Calculated properties

We ran PBEsol on rhombohedral perovskite AlBiO3 (remark: without LO-TO splitting) and found that its highest-frequency Γ mode without LO–TO splitting is 718 1/cm.
We ran PBEsol on monoclinic La2MgGeO6 (C2/m, monoclinic) (remark: without LO-TO splitting) and found that its highest-frequency Γ mode without LO–TO splitting is 705 1/cm.
When tetragonal InMg9Si2 (P4/mmm, tetragonal) is calculated with SevenNet-0 (machine-learned potential) (remark: without LO-TO splitting), the highest-frequency Γ mode without LO–TO splitting is 233 1/cm.
When trigonal ZrSi4C5 (P3m1, trigonal) is calculated with PBEsol (remark: without LO-TO splitting), the highest-frequency Γ mode without LO–TO splitting is 882 1/cm.
When tetragonal PtRh2ScB (P4/mmm, tetragonal) (keeping the ScRh2NiB lattice) is calculated with r2SCAN (remark: without LO-TO splitting), the highest-frequency Γ mode without LO–TO splitting is 903 1/cm.
We ran PBEsol on orthorhombic Ni9Mo2Ti (Fmmm, orthorhombic) (remark: without LO-TO splitting) and found that its highest-frequency Γ mode without LO–TO splitting is 282 1/cm.
When tetragonal NiVBaP2 (I-4m2, tetragonal) is calculated with PBEsol (remark: without LO-TO splitting), the highest-frequency Γ mode without LO–TO splitting is 419 1/cm.
We ran GFN1-xTB (tight binding) on Pb4SnTe5 (I4/mmm) (remark: without LO-TO splitting) and found that its highest-frequency Γ mode without LO–TO splitting is 184 1/cm.